r²SCAN predicts that Ti2PdPtCu2Ga2 [P-4m2, #115] has a field gradient Vzz (Pt) of -0.98 ×10²¹ V/m² and a field gradient's asymmetry (Pt) of 0.00. r²SCAN predicts that RhPtZn4Ge2 [P-6m2] has a field gradient Vzz (Pt) of 5.63 ×10²¹ V/m² and a field gradient's asymmetry (Pt) of 0.00. r²SCAN with HSE06 band edges gives a W atom occupying a Nb lattice site in monoclinic aluminum niobate [C2/m, #12] (optimal growth conditions for forming the defect) a formation energy with Fermi level at valence band top (charge +1) of -2.75 eV and a formation energy with Fermi level at valence band top (charge 0) of 0.80 eV. r²SCAN predicts that V4CuAuC2 [P-6m2, #187] has a field gradient Vzz (Au) of -18.7 ×10²¹ V/m² and a field gradient's asymmetry (Au) of 0.00. r²SCAN+rVV10 gives a Cu3VS4(110)/TcP3(100) junction a work of separation of 0.80 J/m² and an interface dipole of 1.12 eV. r²SCAN with HSE06 band edges predicts that a Ti atom occupying a Nb lattice site in BaNbSbO6 [P-31c, #163] (optimal growth conditions for forming the defect) has a formation energy with Fermi level in mid gap of 0.86 eV. GW (G₀W₀@r²SCAN) predicts that BaAg2GeSe4 [I222, #23] has a calculated band gap of 1.3 eV. In experiments on BaAg2GeSe4 (I222), the band gap is 1.57 eV (orthorhombic). r²SCAN+U predicts that iron(II) dithionate [P-1, #2] (temp. 300 K) has a lattice thermal conductivity of 2.6 W/(m K), an isotopically pure lattice thermal conductivity of 2.6 W/(m K), a lattice thermal conductivity in 100 nm grains of 2.0 W/(m K), a lattice thermal diffusivity of 1.3 mm²/s and a heat capacity weighted anharmonic linewidth percent of frequency of 2.8.